Relaxed structures from a DFT study of interstitial Li at the Ga core of the 30° Shockley partial in GaP (F-43m)

They can include metastable forms and reference structures, such as a clean host or a free molecule. Learned potentials proposed many of the starting structures, and made any amorphous part.

The defect in the dipole's cell (Ga288LiP288, charge +2), relaxed in r2SCAN:
577
Lattice="20.6184 -18.908 0.9328 19.5518 18.908 -0.8187 0 0 15.4207" pbc="T T T"
P 12.014 9.044 -0.344
Ga 27.618 9.831 -0.277
P 16.531 5.896 -0.176
Ga 25.433 6.677 -0.196
P 18.737 9.034 -0.159
P 25.408 9.032 -0.202
Ga 14.258 9.82 -0.225
Ga 20.964 9.815 -0.154
P 14.285 12.189 -0.201
P 21.065 2.742 -0.067
Ga 16.595 3.539 -0.111
Ga 23.279 3.532 -0.091
P 23.219 5.889 -0.146
Ga 18.761 6.674 -0.145
P 20.968 12.176 -0.121
Ga 16.528 12.965 -0.129
Ga 23.188 12.959 -0.148
P 23.212 15.319 -0.075
Ga 21.177 0.384 0.046
P 16.594 15.329 -0.044
Ga 18.836 16.131 -0.022
P 12.47 -0.442 0.141
Ga 14.625 0.397 0.053
Ga 25.826 -2.759 0.234
Ga 12.493 -2.808 0.277
P 28.168 -6.674 0.39
P 30.425 -3.459 0.394
Ga 10.316 -6.058 0.45
Ga 30.408 -5.851 0.483
P 10.346 -3.744 0.456
P 8.069 -6.737 0.569
Ga 5.864 -2.789 0.686
Ga 32.692 -2.719 0.818
P 5.908 -0.412 0.822
Ga 3.761 0.425 0.928
P 39.646 -0.408 1.061
Ga 37.447 0.399 1.125
P 32.846 -0.356 1.208
P 4.06 2.773 1.155
Ga 6.331 3.543 1.219
P 6.385 5.905 1.32
Ga 33.172 3.61 1.437
P 33.201 5.954 1.476
Ga 8.64 6.66 1.501
P 9.214 -0.602 1.616
P 10.985 2.697 1.625
P 30.954 2.87 1.597
Ga 28.751 6.737 1.618
P 28.742 9.079 1.631
Ga 10.894 9.854 1.559
Ga 13.212 3.53 1.733
P 13.16 5.892 1.658
P 26.555 5.905 1.723
Ga 15.398 6.676 1.737
P 15.384 9.039 1.715
Ga 24.297 9.813 1.734
P 17.721 2.747 1.841
P 24.398 2.747 1.84
Ga 26.601 3.546 1.782
P 19.881 5.889 1.791
Ga 22.103 6.672 1.782
P 22.077 9.031 1.77
Ga 17.619 9.818 1.766
P 17.636 12.181 1.8
P 24.293 12.17 1.763
Ga 19.867 12.967 1.817
P 28.889 -0.394 1.884
Ga 24.526 0.389 1.945
Ga 19.943 3.53 1.85
P 19.919 15.33 1.899
Ga 22.146 16.13 1.88
P 15.648 -0.4 2.034
P 22.318 -0.405 1.975
Ga 11.305 0.374 1.995
Ga 17.859 0.392 1.992
P 18.015 -16.141 2.122
Ga 20.24 -15.342 2.088
P 20.233 -3.544 2.109
Ga 15.777 -2.758 2.134
Ga 22.456 -2.763 2.112
P 20.299 -12.982 2.166
Ga 15.869 -12.18 2.222
Ga 22.532 -12.196 2.176
P 15.869 -9.826 2.246
P 22.552 -9.834 2.204
Ga 24.788 -9.054 2.248
Ga 18.091 -9.044 2.204
P 18.068 -6.685 2.188
P 24.779 -6.69 2.222
Ga 20.292 -5.904 2.174
P 13.572 -3.561 2.222
P 26.973 -3.539 2.203
Ga 29.205 -2.723 2.246
Ga 13.613 -5.92 2.263
Ga 27.016 -5.904 2.292
Ga 9.19 -2.89 2.307
P 29.279 -9.866 2.393
Ga 11.419 -9.072 2.372
P 11.404 -6.725 2.398
P 31.533 -6.671 2.444
Ga 30.93 0.621 2.375
Ga 6.956 -5.96 2.51
Ga 33.784 -5.916 2.647
P 6.974 -3.609 2.56
Ga 7.215 0.392 2.629
P 33.838 -3.547 2.732
Ga 36.103 -2.78 2.82
P 2.734 -0.408 2.86
Ga 0.539 0.404 2.918
P 36.323 -0.416 3.023
Ga 34.136 0.385 3.13
P 7.499 2.71 3.134
P 34.247 2.765 3.327
Ga 32.099 6.724 3.425
Ga 9.779 3.444 3.478
P 9.774 5.834 3.459
P 29.861 6.011 3.536
P 12.014 9.041 3.512
Ga 29.871 3.689 3.551
Ga 12.012 6.661 3.561
Ga 14.255 9.825 3.63
Ga 27.63 9.837 3.577
P 14.348 2.742 3.703
P 27.718 2.754 3.698
Ga 16.585 3.529 3.749
P 16.525 5.889 3.68
P 23.226 5.892 3.708
Ga 18.757 6.671 3.711
Ga 25.44 6.685 3.657
P 18.739 9.033 3.696
P 25.415 9.041 3.652
Ga 20.966 9.818 3.702
P 14.277 12.195 3.655
P 20.979 12.181 3.733
Ga 16.519 12.968 3.728
Ga 23.204 12.969 3.707
Ga 27.792 0.374 3.832
P 21.071 2.744 3.786
Ga 23.282 3.533 3.764
P 16.575 15.333 3.818
P 23.257 15.335 3.777
Ga 18.814 16.129 3.837
P 19.001 -0.402 3.912
P 25.602 -0.409 3.906
Ga 14.473 0.391 3.932
Ga 21.205 0.387 3.894
P 21.335 -16.137 4.011
Ga 23.575 -15.339 4.022
Ga 19.114 -2.76 4.028
P 12.23 -0.418 4.039
Ga 16.91 -15.343 4.064
P 16.964 -12.981 4.135
P 23.643 -12.979 4.107
Ga 19.189 -12.193 4.1
P 19.201 -9.831 4.129
Ga 21.43 -9.049 4.128
P 21.412 -6.688 4.11
Ga 16.954 -5.906 4.117
Ga 23.644 -5.911 4.135
P 23.586 -3.551 4.063
P 16.901 -3.548 4.057
Ga 12.44 -2.771 4.137
Ga 25.815 -2.762 4.097
Ga 25.886 -12.2 4.17
P 25.917 -9.833 4.189
Ga 14.761 -9.05 4.185
P 14.739 -6.697 4.175
P 28.172 -6.67 4.245
P 30.44 -3.448 4.243
P 12.547 -9.844 4.267
Ga 28.161 -9.05 4.294
Ga 10.26 -5.9 4.314
Ga 30.412 -5.842 4.335
P 10.221 -3.51 4.326
P 8.061 -6.718 4.425
Ga 5.937 -2.789 4.535
P 6.187 -0.422 4.631
Ga 32.729 -2.744 4.667
Ga 3.943 0.398 4.749
Ga 31.009 0.622 4.833
P 39.577 -0.408 4.928
Ga 37.377 0.4 4.997
P 4.091 2.76 5
P 33.065 -0.418 5.077
Ga 6.349 3.532 5.059
P 6.395 5.899 5.163
Ga 33.19 3.619 5.28
P 33.21 5.962 5.335
Ga 8.644 6.66 5.349
P 30.989 2.883 5.433
Ga 10.893 9.857 5.413
P 10.942 2.672 5.505
P 13.148 5.875 5.518
Ga 28.752 6.737 5.487
P 28.742 9.079 5.492
Ga 13.192 3.506 5.598
Ga 26.598 3.547 5.616
P 19.883 5.888 5.645
P 26.553 5.906 5.578
Ga 15.39 6.667 5.592
Ga 22.105 6.67 5.635
P 15.38 9.033 5.567
P 22.076 9.028 5.625
Ga 17.617 9.814 5.619
Ga 24.296 9.808 5.59
P 24.288 12.164 5.623
P 29.048 -0.352 5.738
P 17.727 2.747 5.692
P 24.395 2.746 5.696
Ga 19.948 3.53 5.704
P 17.638 12.179 5.65
Ga 19.868 12.967 5.667
P 19.925 15.331 5.743
Ga 22.152 16.136 5.719
P 15.671 -0.405 5.831
P 22.298 -0.407 5.845
Ga 17.875 0.391 5.814
Ga 24.498 0.387 5.819
Ga 20.226 -15.34 5.945
P 17.998 -16.14 5.979
P 20.294 -12.98 6.022
Ga 22.526 -12.189 6.032
P 18.067 -6.684 6.049
Ga 20.291 -5.904 6.032
P 13.575 -3.567 6.044
P 20.23 -3.545 5.97
Ga 15.78 -2.763 5.973
Ga 22.452 -2.764 5.971
Ga 11.175 0.365 6.044
Ga 15.874 -12.175 6.077
P 15.871 -9.821 6.106
P 22.552 -9.828 6.059
Ga 18.093 -9.042 6.062
Ga 24.79 -9.048 6.105
P 24.786 -6.683 6.077
Ga 13.617 -5.924 6.103
Ga 27.024 -5.892 6.146
P 26.994 -3.523 6.054
Ga 29.232 -2.693 6.094
P 29.281 -9.866 6.245
Ga 11.419 -9.077 6.194
P 11.407 -6.73 6.189
P 31.531 -6.668 6.3
Ga 6.95 -5.971 6.377
Ga 9.158 -2.887 6.375
Ga 33.781 -5.916 6.514
P 6.95 -3.625 6.455
P 33.829 -3.55 6.61
P 2.764 -0.4 6.648
Ga 36.09 -2.771 6.688
Ga 0.56 0.405 6.722
Ga 7.084 0.41 6.683
P 36.278 -0.406 6.925
Ga 34.078 0.423 7.046
P 7.462 2.738 7.011
P 9.156 -0.596 7.061
P 34.241 2.786 7.192
Ga 9.756 3.465 7.347
P 9.765 5.847 7.317
Ga 32.091 6.734 7.279
Ga 29.883 3.609 7.385
P 29.873 5.96 7.386
Ga 12.008 6.665 7.417
P 12.014 9.044 7.366
Ga 27.621 9.827 7.434
P 27.706 2.774 7.544
P 16.531 5.897 7.534
Ga 25.437 6.675 7.514
P 25.41 9.03 7.508
Ga 14.258 9.82 7.485
P 14.285 12.188 7.509
Ga 27.86 0.422 7.626
P 14.371 2.742 7.555
P 21.068 2.742 7.645
Ga 16.595 3.54 7.6
Ga 23.282 3.53 7.62
P 23.221 5.888 7.565
Ga 18.761 6.674 7.565
P 18.737 9.034 7.55
Ga 20.964 9.815 7.556
P 20.968 12.176 7.589
Ga 16.527 12.966 7.58
Ga 23.188 12.959 7.562
P 23.212 15.32 7.635
P 25.657 -0.397 7.733
P 16.594 15.33 7.664
Ga 18.835 16.132 7.688
P 18.966 -0.399 7.776
Ga 14.625 0.397 7.764
Ga 21.18 0.384 7.759
P 21.341 -16.138 7.855
Ga 16.909 -15.34 7.926
Ga 23.582 -15.342 7.864
P 16.885 -3.542 7.915
P 23.596 -3.544 7.915
Ga 19.102 -2.757 7.884
Ga 25.825 -2.752 7.943
P 12.47 -0.442 7.851
P 16.965 -12.979 7.992
P 23.645 -12.982 7.953
Ga 19.189 -12.192 7.958
Ga 25.891 -12.21 8.018
P 19.205 -9.831 7.985
P 25.917 -9.84 8.041
Ga 14.75 -9.045 8.041
Ga 21.433 -9.047 7.985
P 14.724 -6.688 8.034
P 21.417 -6.686 7.965
Ga 16.944 -5.902 7.974
Ga 23.649 -5.906 7.989
Ga 12.493 -2.808 7.988
P 12.528 -9.821 8.123
Ga 28.16 -9.054 8.148
P 28.169 -6.674 8.1
P 30.426 -3.455 8.102
Ga 10.316 -6.059 8.16
Ga 30.408 -5.845 8.192
P 10.346 -3.745 8.166
P 8.07 -6.74 8.279
Ga 5.864 -2.789 8.396
Ga 32.694 -2.717 8.53
P 5.907 -0.412 8.531
Ga 3.76 0.426 8.637
P 39.646 -0.407 8.77
Ga 37.446 0.397 8.829
P 32.886 -0.366 8.932
P 4.06 2.773 8.865
Ga 6.33 3.543 8.929
P 6.385 5.905 9.03
Ga 33.173 3.611 9.148
P 33.204 5.956 9.187
Ga 8.64 6.66 9.211
P 9.213 -0.602 9.325
P 10.984 2.697 9.335
P 30.956 2.898 9.316
Ga 28.757 6.731 9.324
P 28.744 9.075 9.343
Ga 10.894 9.855 9.27
Ga 13.212 3.53 9.443
P 13.16 5.892 9.368
P 26.558 5.904 9.434
Ga 15.398 6.676 9.447
P 15.384 9.039 9.425
Ga 24.297 9.813 9.444
Ga 26.608 3.545 9.484
P 19.881 5.889 9.501
Ga 22.104 6.672 9.491
P 22.077 9.031 9.48
Ga 17.619 9.818 9.476
P 17.637 12.181 9.509
P 24.294 12.17 9.472
Ga 19.867 12.967 9.527
P 28.883 -0.398 9.593
P 17.721 2.747 9.551
P 24.404 2.746 9.552
Ga 19.944 3.531 9.56
P 19.92 15.331 9.609
Ga 22.146 16.13 9.59
P 15.649 -0.4 9.744
P 22.326 -0.404 9.688
Ga 11.304 0.374 9.705
Ga 17.859 0.392 9.703
Ga 24.537 0.388 9.654
P 18.013 -16.142 9.831
Ga 20.238 -15.342 9.798
P 20.234 -3.543 9.819
Ga 15.777 -2.758 9.844
Ga 22.458 -2.762 9.823
Ga 30.939 0.627 9.848
P 20.299 -12.982 9.876
Ga 15.869 -12.178 9.931
Ga 22.531 -12.196 9.886
P 22.552 -9.834 9.914
Ga 18.092 -9.042 9.914
P 18.069 -6.684 9.899
P 24.779 -6.69 9.932
Ga 20.293 -5.903 9.884
P 13.572 -3.561 9.933
P 26.973 -3.539 9.911
P 15.87 -9.824 9.956
Ga 24.788 -9.054 9.958
Ga 13.613 -5.92 9.974
Ga 27.015 -5.903 10.001
Ga 9.19 -2.89 10.017
Ga 29.204 -2.721 9.952
P 29.279 -9.866 10.103
Ga 11.419 -9.073 10.082
P 11.405 -6.725 10.109
P 31.533 -6.669 10.154
Ga 6.956 -5.96 10.219
P 6.974 -3.609 10.27
Ga 7.215 0.392 10.339
Ga 33.785 -5.918 10.359
P 33.841 -3.551 10.442
Ga 36.106 -2.782 10.531
P 2.735 -0.408 10.57
Ga 0.54 0.405 10.626
P 36.341 -0.421 10.738
Ga 34.153 0.367 10.834
P 7.499 2.71 10.844
P 34.251 2.755 11.035
Ga 32.101 6.725 11.134
Ga 9.779 3.444 11.188
P 9.774 5.834 11.17
P 12.014 9.041 11.222
Ga 29.878 3.692 11.258
P 29.864 6.014 11.253
Ga 12.012 6.661 11.271
Ga 14.256 9.823 11.341
Ga 27.63 9.838 11.285
P 14.348 2.742 11.413
P 27.723 2.764 11.411
P 16.525 5.889 11.391
P 23.226 5.892 11.418
Ga 18.757 6.671 11.421
Ga 25.44 6.686 11.364
P 18.739 9.033 11.406
P 25.415 9.042 11.362
Ga 20.966 9.818 11.411
P 14.278 12.193 11.367
P 20.979 12.181 11.443
Ga 16.521 12.965 11.439
Ga 23.204 12.969 11.416
Ga 27.811 0.391 11.538
P 21.071 2.745 11.496
Ga 16.585 3.529 11.459
Ga 23.283 3.534 11.47
P 16.579 15.329 11.527
P 23.257 15.335 11.487
Ga 18.817 16.128 11.547
P 19.002 -0.402 11.622
P 25.62 -0.405 11.622
Ga 14.473 0.392 11.642
Ga 21.207 0.387 11.603
P 21.335 -16.137 11.72
Ga 23.575 -15.339 11.731
Ga 19.114 -2.76 11.738
P 12.23 -0.418 11.749
Ga 16.91 -15.344 11.773
P 16.965 -12.982 11.844
P 23.643 -12.979 11.817
Ga 19.189 -12.192 11.81
P 19.202 -9.831 11.84
Ga 21.431 -9.048 11.838
P 21.413 -6.687 11.821
Ga 16.955 -5.906 11.828
Ga 23.646 -5.909 11.845
P 16.901 -3.548 11.768
P 23.59 -3.548 11.773
Ga 12.44 -2.771 11.847
Ga 25.82 -2.759 11.806
Ga 25.886 -12.2 11.88
P 25.917 -9.832 11.899
Ga 14.761 -9.049 11.895
P 14.739 -6.696 11.886
P 12.548 -9.843 11.978
Ga 28.161 -9.049 12.004
P 28.172 -6.669 11.954
Ga 10.26 -5.9 12.024
Ga 30.413 -5.841 12.045
P 10.221 -3.51 12.036
P 30.44 -3.447 11.952
P 8.06 -6.718 12.134
Ga 5.937 -2.789 12.245
P 6.188 -0.422 12.342
Ga 31.021 0.622 12.306
Ga 32.731 -2.745 12.374
Ga 3.943 0.398 12.46
P 39.585 -0.409 12.64
Ga 37.39 0.401 12.705
P 4.091 2.76 12.71
P 33.059 -0.414 12.786
Ga 6.349 3.532 12.769
P 6.395 5.899 12.873
Ga 33.199 3.614 12.986
P 33.211 5.957 13.044
P 30.996 2.859 13.149
Ga 8.645 6.66 13.059
Ga 10.894 9.856 13.123
P 10.942 2.672 13.215
P 13.148 5.875 13.228
Ga 28.747 6.744 13.193
P 28.741 9.084 13.203
Ga 13.191 3.506 13.308
Ga 26.592 3.553 13.322
P 26.551 5.91 13.289
Ga 15.39 6.667 13.303
Ga 22.104 6.671 13.344
P 15.381 9.032 13.278
P 22.076 9.029 13.335
Ga 17.618 9.813 13.33
Ga 24.295 9.809 13.3
P 24.288 12.164 13.333
P 17.726 2.747 13.402
P 24.392 2.748 13.406
Ga 19.947 3.531 13.413
P 19.883 5.889 13.355
P 17.638 12.177 13.361
Ga 19.869 12.966 13.378
Ga 22.153 16.135 13.43
P 15.67 -0.405 13.541
P 29.091 -0.339 13.463
Ga 17.874 0.391 13.523
Ga 24.498 0.389 13.524
P 19.926 15.33 13.454
P 22.299 -0.407 13.555
P 18.002 -16.14 13.688
Ga 20.23 -15.339 13.655
P 20.295 -12.979 13.732
Ga 22.527 -12.189 13.742
Ga 20.291 -5.904 13.743
P 20.23 -3.545 13.68
Ga 15.779 -2.763 13.683
Ga 22.453 -2.764 13.681
Ga 15.875 -12.177 13.786
P 15.871 -9.823 13.816
P 22.553 -9.827 13.77
Ga 18.093 -9.042 13.772
Ga 24.791 -9.047 13.815
P 18.067 -6.684 13.759
P 24.788 -6.681 13.787
Ga 13.617 -5.924 13.813
P 13.575 -3.566 13.754
P 26.998 -3.519 13.764
Ga 29.238 -2.694 13.808
Ga 11.175 0.365 13.754
Ga 11.419 -9.075 13.903
P 11.407 -6.729 13.9
Ga 27.027 -5.89 13.856
P 29.281 -9.866 13.956
P 31.531 -6.669 14.01
Ga 6.95 -5.971 14.087
Ga 9.158 -2.887 14.086
Ga 33.781 -5.917 14.223
P 6.95 -3.624 14.165
P 33.829 -3.549 14.319
Ga 36.093 -2.781 14.398
P 2.766 -0.401 14.36
Ga 0.564 0.405 14.435
Ga 7.084 0.41 14.394
P 36.294 -0.415 14.635
Ga 34.111 0.419 14.746
P 7.462 2.738 14.721
P 9.156 -0.596 14.772
P 34.248 2.786 14.903
Li 30.993 0.823 15.049
P 9.765 5.847 15.028
Ga 32.099 6.737 14.987
Ga 9.756 3.464 15.058
Ga 29.862 3.642 15.098
P 29.875 5.977 15.096
Ga 12.008 6.665 15.127
Ga 27.836 0.423 15.344
P 14.371 2.742 15.266
P 27.696 2.779 15.255
P 25.647 -0.402 15.443
P 18.964 -0.4 15.485
P 21.342 -16.138 15.566
Ga 16.919 -15.338 15.636
Ga 23.583 -15.342 15.575
P 16.884 -3.543 15.625
P 23.596 -3.545 15.625
Ga 19.101 -2.757 15.594
P 16.966 -12.978 15.702
P 23.646 -12.982 15.664
Ga 19.19 -12.191 15.668
Ga 25.891 -12.21 15.729
P 19.205 -9.831 15.696
Ga 21.433 -9.047 15.695
P 14.724 -6.688 15.744
P 21.417 -6.686 15.675
Ga 16.944 -5.902 15.685
Ga 23.649 -5.907 15.699
P 12.528 -9.82 15.833
P 25.917 -9.84 15.752
Ga 14.751 -9.045 15.751
Ga 28.16 -9.055 15.858
